First-principles data

DD-PBE0 predicts that substitutional Cl at the O site in a-InGaZnO with In:Ga:Zn = 1:4:1 (mean over sites) (remark: a learned potential made the glass; not checked against measurements; the sites that gave a value needn't be typical) has a reaction energy for filling the oxygen vacancy with ½Cl2 (charge state 0 → +1, Fermi level at the CBM, negative if favorable) of -1.16 eV and a reaction energy for filling the oxygen vacancy with ½Cl2 (charge state +2 → +1, Fermi level at the CBM, negative if favorable) of -2.63 eV.
DFT (r2SCAN) gives Cl on O's site in amorphous In-Ga-Zn oxide (In:Ga:Zn = 4:2:3) (at an O site originally bonded to Ga at 1.82 Å, Zn at 1.97 Å, Zn at 2.02 Å, In at 2.26 Å) (remark: a learned potential made the glass; not checked against measurements; one site in one model; includes a lasting rearrangement of the glass) a reaction energy for filling the oxygen vacancy with ½Cl2 (charge state +2 → +1, Fermi level at the CBM, negative if favorable) of -1.44 eV.